DFT results

Compound; System; Functional; Remark; Number of contacts per unit area between film Zr and electrode Al atoms [per nm²]; Shortest contact distance between film Zr and electrode Al atoms [angstrom]; Interatomic distance averaged over Zr(film)···Al(electrode) contacts [angstrom]; Number of contacts per unit area between film Hf and electrode Al atoms [per nm²]; Shortest contact distance between film Hf and electrode Al atoms [angstrom]; Interatomic distance averaged over Hf(film)···Al(electrode) contacts [angstrom]
shorted MFM stack of IrAl(110)/o-Hf0.5Zr0.5O2(001) (Pca21)/IrAl(110); 8 cation planes thick, ordered alloy, CsCl-type IrAl strained to fit the film, abrupt single-domain model, polarization counted from cubic fluorite, at the interface that the polarization points away from; r2SCAN+rVV10; not checked against measurements; 5.0; 2.94; 3.14; 6.3; 2.97; 3.24
shorted MFM stack of RuAl(110)/o-Hf0.5Zr0.5O2(001) (Pca21)/RuAl(110); 4 cation planes thick, ordered alloy, CsCl-type RuAl strained to fit the film, abrupt single-domain model, polarization counted from cubic fluorite, at the interface that the polarization points away from; r2SCAN+rVV10; not checked against measurements; 2.5; 2.97; 2.98; 5.0; 3.06; 3.23